Simulation summary

compound & symmetry & case & theory & remark & result \\
\hline
HCHO(a) → HCO(a) + H(a) on Ru(0001) precovered with 0.6 p-cymene/nm² & - & 1.59 nm² cell, cymene: p-cymene & harmonic transition-state theory on RPBE//rev-vdW-DF2 & any barrier to entering the layer is left out & log10(sr) at 300 °C, with sr the reactive sticking coefficient without blocking by the layer -0.3 \\
gaseous MnH(CO)2 & - & name: dicarbonylhydridomanganese & binary-encounter-Bethe (BEB) theory on G0W0 levels//ωB97X-D3(BJ) & not checked against measurements; a ground state's spin is unsure & σ_max (total electron-impact ionization) 10.6 Å²; electron kinetic energy at the ionisation cross-section peak (E_peak) 90 eV \\
H-containing N_Si complex near the SiO2/Si(001) interface (model no. 2) & - & a-SiO2 side of interface 1, d = 0.8 Å & hybrid DFT (HSE06) & one site in one model; one charge is only metastable; includes a wider rearrangement of the stack; its rebonding leaves an atom further out short of a bond; its depth differs with its charge; this method missed its lab check & thermodynamic transition level ε(+2/0) relative to the Si valence band maximum -0.54 eV; thermodynamic transition level ε(+1/0) relative to the Si valence band maximum -1.17 eV \\
InGaZnO4 (amorphous, low density, 4.75 g/cm³) & - & O vacancy holding one H (charge 0; as H on metal; the missing O was bonded to 3 In; nearest metals In at 1.8 Å, In at 2.0 Å, In at 2.2 Å, Zn at 3.1 Å and Zn at 3.3 Å) & HSE06 on r2SCAN geometries & not checked against measurements; a learned potential made the glass; it may ionize in a larger cell; this form is never the stable one in HSE06 & standard deviation of the full EPR spectrum due to In, Ga and H hyperfine splittings 327.1 mT; second-moment width √M2 of the full In, Ga and H ESR hyperfine envelope omitting the nucleus with the largest share of M2 163.9 mT; spin participation ratio (as a fraction of a cell of about 170 atoms) 0.047 \\
GaN & - & Cd–Mn defect pair (Cd_Ga–Mn_Ga), charge -1, spin 2, about Cs symmetry, nucleus: Ga with 4 N at 1.91 to 1.95 Å, 3.21 Å from the atom with the most spin, mean of 2 alike & r2SCAN on HSE06 geometries & the isotropic part lacks core polarization; in a test radical the isotropic part was over 25% off the all-electron value & isotropic hyperfine parameter a(⁶⁹Ga) 12.8 MHz; b(⁶⁹Ga) (axial hf term, A∥ = a + 2b) 0.74 MHz \\
glassy LaAlO3 & - & reaction Al-O + CH3OH → Al-OCH3 + H-O of one molecule with one Al-O bond, one scissile bond (1.72 Å, chosen for a low TS), attacked Al center bound to 4 O, leaving-group O to 1 Al and 2 La at 103° and 143° to the scissile bond & transition-state theory on r2SCAN+rVV10 & not checked against measurements; a learned potential made the glass; other bonds change too; includes the molecule's move from another atom, where it may react more easily; rough, as the saddle's unstable mode wasn't resolved; the attacked bond doesn't fully break; a higher saddle may lie on the way; no tunnelling or back reaction & log10(A/s⁻¹) at 25 °C (ZPE term included in A) 13.7; log10(A/s⁻¹) at 400 °C (ZPE term included in A) 13.4; log10(A/s⁻¹) at 900 °C (ZPE term included in A) 13.3 \\
AlN & - & Si–vacancy defect pair (Si_Al–V_N), total spin moment of 0 μB in the -2 charge state and 1 μB in the -3 charge state & DD-r2SCAN & one charge is never the lowest (negative U) & mass-weighted structural difference ΔQ = (Σ mi ΔR_i²)^½ between charge states -2 and -3 3.91 amu^½ Å; peak atomic displacement for the -2/-3 charge-state pair 0.71 angstrom \\
monoclinic ZrO2 & P21/c & Sc on Zr's site next to interstitial H, charge +1, spin 1/2, about C1 symmetry, nucleus: O with 2 Zr at 2.18 to 2.21 Å and 1 Sc at 2.27 Å, with the most spin & r2SCAN on HSE06 geometries & a lower, rearranged state exists & nuclear quadrupole coupling constant of ¹⁷O -12.1 MHz; local spin population from Voronoi analysis 0.700 electrons \\
MgO & - & Ni replacing Mg (Ni_Mg), charge -1, spin 1/2, about D2h symmetry, nucleus: O with 5 Mg at 2.05 to 2.09 Å and 1 Ni at 2.15 Å, 2.15 Å from the atom with the most spin, mean of 2 alike & hybrid DFT (HSE06) & - & smallest-magnitude principal value of the ¹⁷O hyperfine tensor -21.6 MHz; intermediate-magnitude principal value of the ¹⁷O hyperfine tensor -21.6 MHz; ¹⁷O HFC principal value Aii (greatest in magnitude) -33.9 MHz; core correction A1c to the ¹⁷O Fermi-contact hyperfine coupling 2.13 MHz \\
aqueous [Sn(C2H6O7P2)(OH)(H2O)]⁻ & - & distorted seesaw, singlet, ligand bound by 2 phosphoryl O, protonated at alcohol O and phosphoryl O ×2; ligand, in any protonation state: 1-hydroxyethane-1,1-diphosphonate & ωB97M-V/SMD//B3LYP-D4 with no outer waters & - & HOMO level -9.432 eV; LUMO energy (may be a diffuse state) 0.799 eV; ΔG_solv (implicit solvent) -332.6 kJ mol⁻¹; dipole moment μ about the centre of mass 18.20 D \\
amorphous oxide of Ga and Zn in the atomic ratio 1:2 & - & Ga atom (bonded to 4 O; 2.46 Å from the defect) at interstitial H (charge +1; as a hydroxyl; nearest metals Zn at 2.3 Å, Zn at 2.4 Å, Ga at 2.5 Å, Zn at 2.5 Å and Zn at 2.5 Å) & DFT (r2SCAN) & not checked against measurements; a learned potential made the glass; without the cell's charged background, about 0.2 eV higher per unit of positive charge; with the core hole its sign may differ & Ga 1s XPS binding energy shift (initial-state approximation) referenced to the mean of all Ga sites in the defect-free film -0.08 eV; change in the atom's initial-state Ga 1s binding energy on introducing the defect 0.24 eV \\
amorphous SiO2 on the (-201) surface of β-Ga2O3 & - & Si atom (bonded to 3 O at 1.60 to 1.64 Å and 1 Si at 2.28 Å; 2.6 Å from the defect's centre; 2.5 Å into the amorphous SiO2 from the interface) at an O vacancy (charge 0; 1.3 Å into the amorphous SiO2 from the interface) in a stack & hybrid DFT (HSE06) & one small model of the interface & q_Si (IAO, ground state) 1.41 e \\